| compound | symmetry | theory | K0 [GPa] |
|---|---|---|---|
| InSr2Si | No. 38 | DFT-r2SCAN | 37 |
| Sr3CaHf4O12 | Pm | DFT-r2SCAN | 167 |
| Au3Bi4O12 | No. 204 | DFT-r2SCAN | 139 |
| PrNiGe3 | Cmmm | DFT-r2SCAN | 101 |